Simulation summary

DFT (PBEsol) gives HfZr3Se8 [I-42m] an enthalpy of formation of -1.1 eV atom⁻¹.
DFT-LDA predicts that Hf2TiN3 [C2/c] has a density of states within about 0.4 eV of the Fermi energy of 0.379 states/eV per atom.
PW91 predicts that V6GaSn [Pm-3] (no spin) has a density of states within about 0.2 eV of the Fermi energy of 1.774 states/eV per atom.
LDA+U predicts that CrNbO4 [I-4m2] has a largest local magnetic moment (spin contribution) of 2.956 μ_B.